First-principles data

Tl2PdBr3Cl (No. 38)
functional: r²SCAN + spin-orbit coupling
valence-band spin splitting Δ_v: 0.00 meV
spin-orbit-induced spin splitting in the conduction band: 0.00 meV